Calculated properties

Within MACE-MPA-0 (machine-learned potential), Hf1 O4 V1 (P-42₁m, #113) (remark: without LO-TO splitting) is found to have a highest zone-center phonon frequency of 757 cm-1.
Within DFT-PBEsol, Al on the Mn site (Al_Mn) in Mg3 Mn1 O4 (C2/m, #12) (1/6 substitution) (remark: doubtful: the moment doesn't fit the electron count, so bands are partly filled on this k-mesh) is found to have a net spin moment of the cell of 4.987 μB and a largest spin moment on one atom of 3.937 μB.
A (010) slab of As2 Mn3 (C2/m, #12) (thickness t = 6.9 Å) was studied in DFT-PBEsol, where its net magnetic moment equals 1.33 μB/atom.
HfTiZr2O8 (P-1) was studied in DFT-HSE06 (remark: doubtful: it includes the strain energy of another functional's geometry), where its energy of mixing from HfZrO4 and TiZrO4 in the P21/c structure equals 8.317 meV/atom.